B2 ScRu (Pm-3m), -0.5% biaxial strain in the (001) plane | PBEsol (remark: doubtful: the k-mesh, or the interpolation on it, may be too coarse) | phonon-limited basal-plane resistivity at 300 K 7.857 μΩ cm | phonon-induced electrical resistivity in the c direction at 300 K 7.592 μΩ cm | λ<sub>ep</sub> 0.421 | electron mean free path λ (300 K) 9.506 nm